crystal, symmetry, case, method, remark, specific surface energy [J m-2], experiment
(123) tetragonal Be2SnSiSb4 surface, "I-4, tetragonal", -, r2SCAN, may be polar, 0.8, -
(101) orthorhombic Ni4SnAs3 surface, "Imm2, orthorhombic", spin-paired calculation, r2SCAN, -, 1.0, -
(311) cubic In4SbS8 surface, "F-43m, cubic", -, r2SCAN+rVV10, -, 0.4, -
(013) orthorhombic Sc2Co2Al surface, "Immm, orthorhombic", -, r2SCAN, -, 1.6, -
(103) tetragonal Ruddlesden–Popper La4Ni3O10 surface, -, -, r2SCAN, -, 1.4, -
(102) tetragonal Ag2CdSiTe4 surface, "I-42m, tetragonal", -, r2SCAN+rVV10, -, 0.4, -
(010) monoclinic AgZnGaPo3 surface, "Cm, monoclinic", -, r2SCAN+rVV10, -, 0.3, -
(10-11) T2-MgAl2C2 surface, "P-3m1, trigonal", -, r2SCAN+rVV10, -, 1.8, -
(10-13) trigonal RbScMo2O8 surface, "P-3m1, trigonal", -, r2SCAN+rVV10, -, 0.5, -
(001) tetragonal ScV2Al4 surface, "I4/mmm, tetragonal", -, PBEsol, -, 2.0, -
Ca2LaZn, Cmcm, (010) surface, r2SCAN+rVV10, -, 0.7, -
Co, Fm-3m, (211) surface, r2SCAN, -, 2.7, "Co (Fm-3m): mean surface energy 2.282 J/m² (high temperature, near melting point)"
Y5SiTe4, I4/m, (110) surface, r2SCAN+rVV10, -, 0.8, -
(110) monoclinic NbO2F surface, "Cc, monoclinic", -, r2SCAN, -, 0.8, -
(110) cubic DyFeO3 surface, "Pm-3m, cubic", -, r2SCAN+U, perhaps lowered by a distortion, 0.6, -
(120) orthorhombic CdBeS2 surface, "Pna2_1, orthorhombic", -, PBEsol, -, 0.5, -